Simulation summary

| compound | symmetry | case | method | remark | VBM depth below vacuum [eV] | measured |
|---|---|---|---|---|---|---|
| MgPdO3 | R3c | (11-20) surface | r2SCAN+rVV10 | - | 6.61 | - |
| ZrNb3O6 | P6322 | (0001) face | r2SCAN meta-GGA | - | 3.46 | - |
| wurtzite beryllium telluride | - | (10-10) face | r2SCAN+rVV10 | - | 5.40 | - |
| CsDyBi2Se5 | Pnma | (001) surface | r2SCAN+rVV10 | 4f levels left out | 5.56 | - |
| BiRh3S6 | P-31c | (0001) surface | r2SCAN meta-GGA | - | 4.25 | - |
| BeB2C2 | Pmmn | (100) face | r2SCAN meta-GGA | - | 3.70 | - |
| Ti2GeO6 | Pnnm | (310) face | r2SCAN meta-GGA | - | 7.90 | - |
| ReTe2 | P-1 | (001) surface | r2SCAN+rVV10 | - | 4.78 | - |
| YTiWO5N | Pna21 | (310) face | r2SCAN meta-GGA | - | 6.37 | - |
| BiGa2O4 | I41/amd | (001) face | r2SCAN meta-GGA | - | 2.87 | - |
| Bi2SnTe4 | R-3m | (0001) surface | r2SCAN+rVV10 | - | 5.26 | - |
| TlAcO3 | P21/m | (110) face | r2SCAN meta-GGA | - | 5.35 | - |
| HgGa2SiP4 | I-4 | (100) face | r2SCAN meta-GGA | - | 5.64 | - |
| stannic selenide | P-3m1 | (0001) face | r2SCAN meta-GGA | - | 6.35 | - |
| keatite (silicon(IV) oxide) | - | (101) face | r2SCAN meta-GGA | - | 6.96 | SiO2 (amorphous): ionisation energy = 9.4 eV |
| orthorhombic silver rhodanide | Pnnm | (001) face | r2SCAN meta-GGA | - | 5.91 | - |